DFT results

At the DFT-r2SCAN level, Sc4TaN5 in Immm shows a shear modulus of 184 GPa and a Young modulus of 440 GPa.

According to r2SCAN+rVV10, TiSeCl in P2<sub>1</sub>/m, No. 11 has a highest magnetic moment on any atom of 0.71 Bohr magnetons, a magnetisation μ<sub>0M</sub> of 0.00 T, a magnitude of the spin polarization at the Fermi level of 0.00 % and a ferromagnetic stabilization energy relative to the lowest competing magnetic order of -24 meV per magnetic atom.